| Compound | Symmetry | Case | Theory | Result |
|---|---|---|---|---|
| Ti9Be4C9 | R-3m | (10-14) surface | r²SCAN | work function 3.23 eV |
| thortveitite-type Y2Si2O7 | - | - | HSE06 | calculated least direct gap 6.59 eV; calculated band gap with spin-orbit coupling 6.59 eV |
| In8Ga24BiP31 | No. 8 | - | r²SCANh | calculated band gap 1.89 eV |
| Ba12TiO8(O2)6 | No. 129 | - | r²SCAN | shear modulus 42 GPa; Young's modulus 107 GPa |
| BaZrOs3PtAl3 | No. 59 | - | r²SCAN | shear modulus 41 GPa; Young's modulus 100 GPa |
| Sr16CuCo7Mo8O48 | No. 2 | - | r²SCAN+U | shear modulus 58 GPa; Young's modulus 153 GPa |
| Sc6V24C25 | P4/m | - | r²SCAN | formation energy -0.64 eV per atom |
| Ag3AuIn2(SO4)6 | No. 12 | - | r²SCANh | volume 13.5 Å³ per atom |
| Hf12TlPbGe4C6 | No. 174 | - | r²SCAN | density 12.19 g/cm³; energy above competing phases 72 meV/atom; cohesive energy 6.74 eV/atom; states at Fermi level 0.19 per eV per atom |
| Sr2NiBi | No. 62 | - | PBEsol | shear modulus 20 GPa; Young's modulus 51 GPa |
| GaAlSe3 | No. 160 | - | HSE06 | calculated band gap 2.21 eV |
| ZnGa2GeN4 | No. 31 | - | HSE06 | magnetic moment 0.00 μB per atom |
| Zr2TaGa | Fm-3m | (110) surface | r²SCAN | work function 4.13 eV |
| TaRe2 (116) | No. 139 | - | r²SCAN | work function 4.38 eV |
| Ba2C3 | C2/m | - | r²SCAN+rVV10 | density 5.08 g/cm³; energy above competing phases -40 meV/atom; cohesive energy 5.67 eV/atom |
| Zr6Si2B | No. 189 | - | r²SCAN | magnetic moment 0.00 μB per atom |
| BaZr2Al2O | No. 123 | - | r²SCAN | magnetic moment 0.00 μB per atom |
| Ba2ZrTiS6 | No. 7 | - | an optimally tuned hybrid (PBE-based, with a spin-orbit correction) | calculated excess of the least direct gap over the band gap, by the optimally tuned hybrid 0.00 eV |
| Sm3Y2Pt2Pb | No. 121 | - | r²SCAN | formation energy -0.94 eV per atom |
| Er6MgGe2S14 | No. 143 | - | r²SCAN | formation energy -1.81 eV per atom |
| W3SeS5 | No. 36 | - | r²SCAN+rVV10 | density 7.86 g/cm³; energy above competing phases 1 meV/atom; cohesive energy 5.67 eV/atom |
| KBa3SiS3 (001) | No. 50 | - | r²SCAN | surface energy 0.18 J/m² |
| SnBi | No. 194 | - | r²SCAN+rVV10 | shear modulus 12 GPa; Young's modulus 31 GPa |
| LiPO3NH3 | R3 | (3-1-21) surface | r²SCAN | surface energy 0.49 J/m² |